According to r2SCAN meta-GGA, Ag2CdGeTe4 [I-42m, no. 121] (uniaxial [100] strain of -3%) has a unit-cell parameter c of 12.90 angstrom, a ρ_calc of 5.901 g/cm3, a ⟨d_NN⟩ of 2.689 angstrom, a minimum distance from Te to its nearest neighbors of 2.625 angstrom, a first-shell Te bond distance (max.) of 2.867 angstrom and an average lateral strain of 1.261 %.
At the r2SCAN meta-GGA level, CaSb [P63/mmc, no. 194] ((0001) biaxial strain, ε = +1.5%) (remark: doubtful: the k-mesh, or the interpolation on it, may be too coarse) shows a unit-cell parameter c of 6.532 angstrom, a ρ_calc of 4.018 g/cm3, a ⟨d_NN⟩ of 3.248 angstrom, a minimum distance from Ca to its nearest neighbors of 3.248 angstrom, a first-shell Ca bond distance (max.) of 3.248 angstrom and a lattice strain Δd/d_0 of the (0001) planes of -0.496 %.
At the r2SCAN+D3(BJ) level, C32H34N2O2Se2 [P-1] (remark: doubtful) shows a unit-cell parameter c of 15.96 angstrom.
According to DFT (PBEsol), RuCo2NiAl4 [P4/mmm, no. 123] ((100) biaxial strain, ε = +2.4%) has a unit-cell parameter c of 2.978 angstrom, a ρ_calc of 6.520 g/cm3, a ⟨d_NN⟩ of 2.516 angstrom, a minimum distance from Al to its nearest neighbors of 2.514 angstrom, a first-shell Al bond distance (max.) of 2.523 angstrom and a lattice strain Δd/d_0 of the (100) planes of -1.913 %.
According to r2SCAN meta-GGA, InTa3Bi5 [P6/mmm] (-3% biaxial strain in the (10-10) plane) has a unit-cell parameter c of 8.725 angstrom, a ρ_calc of 11.19 g/cm3, a ⟨d_NN⟩ of 3.007 angstrom, a minimum distance from Bi to its nearest neighbors of 2.823 angstrom, a first-shell Bi bond distance (max.) of 3.359 angstrom and a lattice strain Δd/d_0 of the (10-10) planes of 1.787 %.
According to r2SCAN+D3(BJ), CuAg2PCl6 [R3] (remark: doubtful) has a unit-cell parameter c of 22.59 angstrom.
According to r2SCAN meta-GGA, Lu3PdNi2 [P4/mmm] (-1% biaxial strain in the (100) plane) has a unit-cell parameter c of 9.958 angstrom, a ρ_calc of 11.42 g/cm3, a ⟨d_NN⟩ of 2.851 angstrom, a minimum distance from Lu to its nearest neighbors of 2.834 angstrom, a first-shell Lu bond distance (max.) of 3.506 angstrom and a lattice strain Δd/d_0 of the (100) planes of 1.006 %.
At the r2SCAN meta-GGA level, SrAgAl3Ga3 [P4mm, no. 99] ((100) biaxial strain, ε = -0.5%) shows a unit-cell parameter c of 7.991 angstrom, a ρ_calc of 4.989 g/cm3, a ⟨d_NN⟩ of 2.685 angstrom, a minimum distance from Ag to its nearest neighbors of 2.604 angstrom, a first-shell Ag bond distance (max.) of 2.668 angstrom and a lattice strain Δd/d_0 of the (100) planes of 0.406 %.